formula, symmetry, system, theory, remark, theoretical Eg [eV], expt.
ordered Mg0.25Cd0.5Zn0.25Se(11-20), P3m1, 6.3 Å film, HISS, -, 3.32, -
UCuBi2, P4/nmm, "(100) surface, 4.5 Å film", GGA-PBEsol, not the ground state, 0.00, -
ordered Mg0.5Zn0.5Te0.125Se0.875, Pm, -, HSE, -, 2.83, -
MoPd2(110), Cmcm, 8.3 Å film, SOGGA, -, 0.00, -
InSbS, C2/m, "sheet, 1 layer", HSE06+D3, -, 2.57, -
ordered YGa1.5Sc0.5N3, C2, -, M05, -, 3.39, -
HfVSn2O8, Immm, -, HISS, -, 4.07, -
ordered Ga0.5Al0.25In0.25Te0.5S0.5, Cm, -, HSE06+D3(BJ), -, 1.41, -
ordered In0.5Ga0.5S(100), C2/c, 11.7 Å film, r2SCAN+SOC, doubtful: the gap is so narrow that the bands may be crossed or inverted, 0.08, -
Au2SnSb(11-20), R3m, 10.3 Å film, HSE, -, 0.00, -
NaPSe3, C2/m, -, HSEsol, -, 2.11, -
La2NiPtSn, Pm, -, r²SCAN, -, 0.00, -
α-cristobalite GeO2, P41212, "(101) surface, 8.2 Å film", HSE, -, 5.29, "bulk GeO2 (rutile, P42/mnm): band gap 4.6 eV"
NbRuSi, P-62m, -, mBEEF, -, 0.00, "NbRuSi (TiFeSi type, oI36, Ima2): band gap 0 eV (a metal, no gap)"
K2Po(111), Fm-3m, 14.3 Å film, HSE12, -, 2.51, -
Li5CuO4, P-1, "(100) surface, 9.9 Å film", HISS, -, 3.47, -
YPt2Ge2, P4/nmm, -, r²SCAN, -, 0.00, -
Sc4ZrPd5(101), P4/mmm, 9.5 Å film, r²SCAN, -, 0.00, -
ordered PtSe1.5S0.5, C2/m, -, rev-vdW-DF2, -, 0.00, -
SnGe2Se2Te, Cmc21, "(100) surface, 8.7 Å film", HSE, -, 1.12, -
V9Mo2, C2/m, -, r2SCAN+SOC, -, 0.00, -
Mg3RhCu2In3(10-10), P-62m, 19.7 Å film, HSE, -, 0.00, -
Nb7Ru, I4/mmm, -, HSE, -, 0.00, -
ZrBrCl, P21/m, "sheet, 2 layers", HSE06+D3, -, 1.00, -